Simulation summary

Q: What does r²SCAN give for a junction of two C11b-phase MoSi₂(110) electrodes with interfacial O at an areal density of 15.5 atoms nm⁻² (listed from the bottom up, close-packed rows parallel) (remark: an idealized interface; a lower structure may exist)?
A: The areal Bader charge density of the O is -25.3 e/nm².

Q: What does collision-limit rate theory on PBE0-D3(BJ)//ωB97X-D3(BJ) give for the gas-phase ligand exchange Co(tmeda)Cl2 + AlH3 → CoH(tmeda)Cl + AlH2Cl (tmeda: tetramethylethylenediamine) (remark: not checked against measurements; no saddle was found, and the real rate may be far lower; the pair may be trapped as a complex)?
A: The log10 k_∞ at 100 °C (upper limit, k_∞ in cm³ molecule⁻¹ s⁻¹) is -10.9, the log10 k_∞ at 200 °C (upper limit, k_∞ in cm³ molecule⁻¹ s⁻¹) is -10.3, the log10 k_∞ at 300 °C (upper limit, k_∞ in cm³ molecule⁻¹ s⁻¹) is -9.9 and the log10 k_∞ at 400 °C (upper limit, k_∞ in cm³ molecule⁻¹ s⁻¹) is -9.7.

Q: What does r²SCAN give for Ru (P6₃/mmc, #194) (in biaxial tension in (10-10), equal strains in the plane, free along its normal)?
A: The relative volume change at 0.8% biaxial strain is 1.1 %, the relative volume change at 2% biaxial strain is 2.8 % and the relative volume change at 4% biaxial strain is 5.7 %.

Task: estimate the CCSD(T)//ωB97X-D3(BJ) result for the gas-phase dissociative electron attachment e⁻ + InHMe2 → InHMe + CH3⁻ (remark: not checked against measurements).
Answer: thermochemical threshold at 0 K 2.68 eV

Task: estimate the r2SCAN+rVV10 result for the reaction Ga-O + HF → Ga-F + H-O of one molecule with one Ga-O bond in amorphous InGaZnO4 (at one 1.91 Å bond picked for a low transition state, with the attacked Ga bonded to 5 O, and the leaving O to 2 Ga and 1 In at angles of 104° and 105° to the bond, in the product) (remark: a learned potential made the glass; other bonds change too; the molecule falls apart with no barrier).
Answer: d(Ga–O) between the attacked and leaving atoms 2.85 Å, Ga(attacked)–F(molecule) distance 2.28 Å, F(molecule)–H(transferred) distance 1.49 Å and r(leaving O···transferred H) 1.00 Å

Task: estimate the harmonic transition-state theory on RPBE//rev-vdW-DF2 result for the reaction CH3* → CH2* + H* on Al-terminated θ-CuAl2(001) precovered with 4.1 CH3 per nm² (1.46 nm² cell) (remark: the surface itself rearranges).
Answer: log10(k_f/s⁻¹) at 200 °C -2.7, log10(k_f/s⁻¹) at 300 °C 0.0, log10(k_f/s⁻¹) at 400 °C 1.9 and lg(k_rev/s⁻¹) at 300 °C, site-normalised, unit coverages -1.4

Task: estimate the transition-state theory on r2SCAN+rVV10 result for the reaction O-[C6H11]* + Hf(NMe2)4 → O-Hf(NMe2)3* + [C6H11]NMe2 (Hf(NMe2)4 = tetrakis(dimethylamido)hafnium) at a full inhibitor layer of 3-hexyne (bound by hexyne + H* → C6H11*; 2.5 per nm²) on amorphous HfO₂ film surface with an areal OH density of 6.7/nm² (1.19 nm² cell, gas at 10 Pa) (remark: not checked against measurements; an unconfirmed saddle; one patch of a glass that a learned potential made; with estimated vibrations).
Answer: activation energy for reaction out of the adsorbed state from the Arrhenius equation at 250 °C 1.42 eV, log10(A / s⁻¹) for the reaction from the adsorbed state at 250 °C 9.0, log10 of the first-order rate constant for reaction of the adsorbed species, in s⁻¹, at 250 °C -4.7, log10(k_rev/s⁻¹) at 250 °C -0.3 and log10 of the reaction probability at 250 °C -17.4

Task: estimate the r²SCAN result for a Zn atom (bonded to 4 O and 1 H; to 5 O without the defect; 2.19 Å from the defect) at an O vacancy holding one H (charge +1; as H on metal; the missing O was bonded to 2 In, 1 Ga and 1 Zn; nearest metals Ga at 2.0 Å, Zn at 2.2 Å, In at 2.4 Å, In at 2.6 Å and In at 2.8 Å) in amorphous InGaZnO_x (In/Ga/Zn molar ratio 4/1/1) (remark: not checked against measurements; a learned potential made the glass; without the cell's charged background, about 0.2 eV higher per unit of positive charge; with the core hole its sign may differ).
Answer: initial-state Zn 1s core-level binding energy shift relative to the Zn average in the defect-free film 0.54 eV and ΔE_B(Zn 1s, initial state) with respect to the same site in the defect-free cell 0.47 eV

Q: What does RPBE//rev-vdW-DF2 give for SiOC(CH₃)(CHC(CH₃)(O))* → acac* + Si* on the Mo(321) surface (acac: acetylacetonate) (remark: not checked against measurements)?
A: The reaction energy E_rxn, non-interacting separate adsorbates is -0.59 eV.

Q: What does detailed balance with unit sticking on RPBE//rev-vdW-DF2 give for CH₃CHO adsorbed on the Ni/Si termination of NiSi(111) (remark: the same calculation in rev-vdW-DF2 missed its lab check on binding energies)?
A: The log10 of the thermal desorption rate constant k_des in s⁻¹ at 200 °C is 5.7, the log10 of the thermal desorption rate constant k_des in s⁻¹ at 300 °C is 7.8 and the log10 of the thermal desorption rate constant k_des in s⁻¹ at 400 °C is 9.3.

Task: estimate the ωB97M(2)//PBE0-D3(BJ) result for the gas-phase reaction La(OAc)3 → La(OAc)2 + OAc (remark: not checked against measurements; the functionals disagree widely).
Answer: DH_298 (bond dissociation enthalpy) 581.7 kJ/mol

Task: estimate the r2SCAN-D4/SMD//B3LYP-D4 result for the aqueous cleavage of the Si-O bond of Si(OH)3-OSiH3 (a cluster model of SiO2) by water (helped by acetic acid) (3 further explicit waters, etchant at 1 mol/L, associative path) (remark: this method missed its lab check).
Answer: relative Gibbs energy of the pre-reactive complex (25 °C, separated reactants as zero) 4.9 kJ/mol, Gibbs energy of activation Δ‡G for TS1 measured from the isolated reactants (formation of the Si-O bond, 25 °C) 58.8 kJ/mol, Gibbs free energy at 25 °C of adduct intermediate Int1 referenced to the infinitely separated reactants 51.1 kJ/mol, relative Gibbs energy of TS2 (hydrogen transfer, 25 °C, separated reactants as zero) 58.7 kJ/mol, relative free energy at 25 °C of the adduct formed as the second intermediate, with the sum of the isolated reactants set to zero 63.0 kJ/mol and Gibbs energy ΔG at 25 °C of the third intermediate (an adduct) referenced to infinitely separated reactants 65.7 kJ/mol

Q: What does DLPNO-CCSD(T)/CBS//B3LYP-D4 plus ωB97M-V/SMD solvation give for the aqueous-phase attack of the OH⁻ ion that cleaves the Si–N bond of SiF₃-NH₂ (a cluster representing silicon nitride) (3 further explicit waters, etchant at 1 mol/L, associative path) (remark: this method missed its lab check)?
A: The ΔG(separated reactants → adduct Int4) at 25 °C is -63.9 kJ/mol, the Gibbs energy change from the separated reactants to the fifth transition state (Si–N bond rupture) at 25 °C is -53.1 kJ/mol and the free energy of the product complex with respect to the isolated reactants at 25 °C is -104.1 kJ/mol.

Q: What does r2SCAN+rVV10 give for the reaction Si-OH + H2O → Si-OH + H2O of one molecule with one Si-OH bond in a-SiO₂ (1 OH per 6 Si, Si₃₆O₇₅H₆ supercell) (at one 1.6 Å bond picked as typical, with the attacked Si bonded to 4 O, and the leaving O to 1 H and 1 Si at an angle of 126° to the bond) (remark: the glass is a bond-switching model)?
A: The zero-point correction to E_TS, with the free gas and the empty glass as reference is 0.03 eV.

Task: estimate the r2SCAN+rVV10 result for HF adsorbed on α-cristobalite SiO₂(101) with 4.9 OCH₃ per nm² (coverage 0.61 per nm², intact) (remark: not checked against measurements).
Answer: adsorption energy (negative if bound) -0.56 eV

Q: What does ωB97X-D3(BJ) give for gaseous Hf(OMe)3(SMe) (name: (methanethiolato)trimethoxohafnium)?
A: The Hf partial atomic charge (Hirshfeld) is 0.77 e, the lowest Hirshfeld group charge among the methoxy ligands is -0.20 e, the most positive Hirshfeld (stockholder) charge on a coordinated methoxy group is -0.19 e and the Hirshfeld charge on the methanethiolato ligand is -0.17 e.